Simulation summary

compound & space group & theory & result \\
\hline
C32H34N2O2S2 & P-1 & r2SCAN+rVV10 & average Bader volume per C atom 9.2 Å^3; average Bader volume per H atom 6.8 Å^3; average Bader volume per O atom 17.6 Å^3; average Bader volume per N atom 11.1 Å^3; average Bader volume per S atom 24.2 Å^3 \\
Mn3Cr13 & Amm2, orthorhombic & r²SCAN & average Bader volume per Cr atom 13.3 Å^3; average Bader volume per Mn atom 13.6 Å^3 \\
Nb5Rh6Ga & Immm & r²SCAN & average Bader volume per Nb atom 13.3 Å^3; average Bader volume per Rh atom 17.6 Å^3; average Bader volume per Ga atom 11.8 Å^3 \\
Zr2P & Pnma, orthorhombic & r²SCAN & average Bader volume per Zr atom 16.9 Å^3; average Bader volume per P atom 22.4 Å^3 \\
Ir3RuTh2Si4 & P-4m2, tetragonal & r²SCAN & average Bader volume per Th atom 20.2 Å^3; average Bader volume per Ru atom 18.4 Å^3; average Bader volume per Ir atom 22.9 Å^3; average Bader volume per Si atom 11.4 Å^3 \\
BiCeOS2 & P4/nmm, tetragonal & r2SCAN+rVV10 & average Bader volume per Ce atom 18.2 Å^3; average Bader volume per Bi atom 22.8 Å^3; average Bader volume per O atom 11.9 Å^3; average Bader volume per S atom 27.8 Å^3 \\
Ga3V2Zr3 & P63/mcm, hexagonal & r²SCAN & average Bader volume per Zr atom 17.2 Å^3; average Bader volume per V atom 13.3 Å^3; average Bader volume per Ga atom 21.6 Å^3 \\
Cs2RbCoC6N6 & P21/c, monoclinic & r²SCAN & average Bader volume per Cs atom 40.2 Å^3; average Bader volume per Rb atom 28.0 Å^3; average Bader volume per Co atom 7.7 Å^3; average Bader volume per C atom 10.7 Å^3; average Bader volume per N atom 24.5 Å^3 \\
CdAc & Pm-3m, cubic & r²SCAN & average Bader volume per Ac atom 31.7 Å^3; average Bader volume per Cd atom 35.9 Å^3 \\
Ga4Pd4La3 & Immm, orthorhombic & r²SCAN & average Bader volume per La atom 21.6 Å^3; average Bader volume per Pd atom 23.0 Å^3; average Bader volume per Ga atom 17.2 Å^3 \\
PuU2Rb3O9 & P3m1, trigonal & r2SCAN+U & average Bader volume per Rb atom 22.3 Å^3; average Bader volume per U atom 14.8 Å^3; average Bader volume per Pu atom 16.2 Å^3; average Bader volume per O atom 14.8 Å^3 \\
RhMg2Ge2 & P4/mbm, tetragonal & r²SCAN & average Bader volume per Mg atom 6.1 Å^3; average Bader volume per Rh atom 24.5 Å^3; average Bader volume per Ge atom 24.3 Å^3 \\
Au6Pd12Sb & R-3, rhombohedral & r²SCAN & average Bader volume per Pd atom 15.2 Å^3; average Bader volume per Au atom 17.2 Å^3; average Bader volume per Sb atom 16.5 Å^3 \\
In5MgLa & P4/mmm, tetragonal & r²SCAN & average Bader volume per La atom 24.0 Å^3; average Bader volume per Mg atom 6.8 Å^3; average Bader volume per In atom 31.6 Å^3 \\
calcite-type MnCO3 & - & r2SCAN+U & average Bader volume per Mn atom 10.0 Å^3; average Bader volume per C atom 3.0 Å^3; average Bader volume per O atom 12.9 Å^3 \\
CuMg4Y & Pmma, orthorhombic & r²SCAN & average Bader volume per Y atom 22.1 Å^3; average Bader volume per Mg atom 14.6 Å^3; average Bader volume per Cu atom 47.4 Å^3 \\